Computed values

Ca1 O3 Sn1 in Cmcm, orthorhombic
functional: HSE
calculated lowest direct band-gap energy E_dir: 4.271 eV

P2 Sc1 Ti1 in R-3m, rhombohedral
functional: TM
average volume per atom: 17 Å³ per atom

C49 TiSi2 in Cmcm, +1% biaxial strain in the (100) plane
functional: OFR2
density of states within about 0.2 eV of the Fermi energy: 0.261 states/eV per atom
energy relative to the unstrained structure: 2.040 meV/atom
mean in-plane stress (negative in compression): 2.548 GPa

Al1 In5 N6 in Pmm2, orthorhombic
functional: GGA-PBEsol
average volume per atom: 15 Å³ per atom

Al1 O4 V1 in Cmcm, orthorhombic
functional: GGA-PBEsol
remark: doubtful
effective mass of electrons: 2.26 m0

Ag1 Ir1 S2 in P-3m1, trigonal
functional: r²SCAN
remark: without LO-TO splitting
highest Γ-point phonon frequency: 332 cm-1

Ag1 H6 Rh1 Sr1 in F-43m, cubic
functional: PET-OMAD-S (machine-learned potential)
longitudinal sound speed in the polycrystalline material: 3.845 km/s
transverse sound velocity v_t of the polycrystalline aggregate: 1.920 km/s
θ_D from elastic constants: 296.9 K

Ni3Ga in Pm-3m
functional: DFT-LDA
average volume per atom: 11 Å³ per atom

Ge6SiC in P3m1
functional: HSE
formation energy from the elements: 0.4 eV/atom

Au2 Ni1 Pd1 Sn8 in I4/mmm, tetragonal
functional: r²SCAN
cell length a: 6.480 Å
unit-cell parameter c: 13.32 Å
theoretical density: 8.960 g/cm^3
mean NN distance: 2.767 Å

Au4 Br1 Cl3 Se4 in P1, triclinic
functional: rVV10
effective mass of electrons: 0.25 m0

Fe2SnGe in P4/mmm
functional: HSE
frequency of the lowest Γ-point optical mode (negative values denote imaginary frequencies): 78.72 cm-1